Ni2AlSi [#4] was studied in r2SCAN, where its ΔHf equals -0.6 eV per atom.

Tb2Pd2Pb [#127] was studied in r2SCAN, where its ΔHf equals -0.9 eV per atom.

Within r2SCAN, Ni12PtGe3 [#123] is found to have a ΔHf of -0.2 eV per atom.

Within r2SCAN+rVV10, RbHC4O4Cl6 [C2/c] is found to have a ΔHf of -0.9 eV per atom.

Within r2SCAN, LaMg8Cu4 [#139] is found to have a ΔHf of -0.1 eV per atom.

Within r2SCAN+rVV10, ordered PbSe0.25S0.75 [#65] is found to have a ΔHf of -0.7 eV per atom.

Within r2SCAN, Zr4PtZn [#97] is found to have a ΔHf of -0.5 eV per atom.

Within r2SCAN, ScPt2In [#225] is found to have a ΔHf of -1.0 eV per atom.

Within r2SCAN, K2Na3InO4 [#58] is found to have a ΔHf of -1.6 eV per atom.

Mg6Pt2Ga [#71] was studied in r2SCAN, where its ΔHf equals -0.5 eV per atom.

Within r2SCAN+U+rVV10, CdMnIn2Cl6 [R-3] is found to have a ΔHf of -1.3 eV per atom.

Within r2SCAN, Y2Pt4GaAl3 [#115] is found to have a ΔHf of -1.2 eV per atom.

Within r2SCAN, LaMnSi2 [#62] is found to have a ΔHf of -0.6 eV per atom.

Within r2SCAN+rVV10, Cs4CaCd3Cl12 [Im-3m] is found to have a ΔHf of -2.1 eV per atom.

Within r2SCAN+rVV10, CaGeBr [#166] is found to have a ΔHf of -1.4 eV per atom.

Fr3BiO4 [P-1] was studied in r2SCAN+rVV10, where its ΔHf equals -1.4 eV per atom.